[r²SCAN] Cu1 Pd4 (space group I4/mmm, #139): spectral width of the indefinite-permittivity range = 0.00 eV, interband ε_2 averaged over 800–2500 nm = 43
[r²SCAN] As1 Ni9 Ti2 (space group P4/mmm, #123): spectral width of the indefinite-permittivity range = 0.00 eV, interband ε_2 averaged over 800–2500 nm = 49